| formula | symmetry | case | theory | remark | γ$_{surf}$ [J m-2] |
|---|---|---|---|---|---|
| Zr$_2$O | Pbcn, No. 60 | (101) slab | r2SCAN meta-GGA | - | 2.01 |
| SnHgCu$_2$Se$_3$S | Cm, No. 8 | (001) slab | r2SCAN meta-GGA | - | 0.29 |
| Ca2Pt4GaGe3 | P-4m2 | (100) surface | r2SCAN meta-GGA | - | 0.98 |
| GaScZnO$_4$ | R3m, No. 160 | (10$\bar{1}$1) slab | r2SCAN meta-GGA | - | 1.20 |
| Pr$_7$SrCs$_{24}$O$_{24}$ | Cm, No. 8 | (100) slab | r2SCAN meta-GGA | perhaps lowered by a distortion | 0.25 |
| NbTiCrO$_6$ | P4$_2$nm, No. 102 | (110) slab | r2SCAN+U+rVV10 | - | 1.35 |
| GdZn3 | Pnma | (131) surface | r2SCAN meta-GGA | - | 1.23 |
| Ni$_2$CeSi$_2$ | I4/mmm, No. 139 | (001) slab | r2SCAN meta-GGA | - | 1.75 |
| AgCuZnGeTe4 | I-4 | (102) surface | r2SCAN+rVV10 | - | 0.45 |
| gallium borate (GaBO$_3$) | P3$_1$21, No. 152 | (01$\bar{1}$2) slab | r2SCAN meta-GGA | - | 0.68 |
| ordered MgSnAs$_{1.5}$P$_{0.5}$ | C2, No. 5 | (31$\bar{1}$) slab | r2SCAN+rVV10 | - | 0.81 |
| AgAsO$_3$ | R$\bar{3}$, No. 148 | (11$\bar{2}$0) slab | r2SCAN meta-GGA | - | 0.54 |
| ReHfSi | P$\bar{6}$2m, No. 189 | (20$\bar{2}$1) slab | r2SCAN meta-GGA | - | 2.88 |
| Dy$_4$Te$_3$S$_4$ | C2/m, No. 12 | (131) slab | r2SCAN meta-GGA | - | 0.53 |
| MnCu$_2$Te$_3$ | Pmmn, No. 59 | (001) slab | r2SCAN+rVV10 | - | 0.20 |
| Mg$_2$Si$_5$N$_8$ | Cc, No. 9 | (310) slab | r2SCAN meta-GGA | - | 2.31 |
| matteuccite (NaHSO$_4$·H$_2$O) | - | (010) slab | r2SCAN+rVV10 | - | 0.30 |
| LiRu3Al4 | Pmmm | (011) surface | r2SCAN meta-GGA | - | 2.01 |
| Ga$_2$Ni$_6$Y$_3$ | Im$\bar{3}$m, No. 229 | (110) slab, spin-restricted | r2SCAN meta-GGA | - | 1.47 |
| ScSbO4 | Cmmm | (010) surface | r2SCAN meta-GGA | - | 0.78 |
| VTe$_2$I$_2$ | C2/m, No. 12 | (010) slab | r2SCAN+D4 | - | 0.15 |
| PbTi$_3$ | P6$_3$/mmc, No. 194 | (21$\bar{3}$0) slab | r2SCAN meta-GGA | - | 1.42 |
| CaAs$_2$P | P$\bar{1}$, No. 2 | (100) slab | r2SCAN meta-GGA | - | 0.42 |
| Sr2CuF6 | Cmce | (100) surface | r2SCAN+U+rVV10 | - | 0.64 |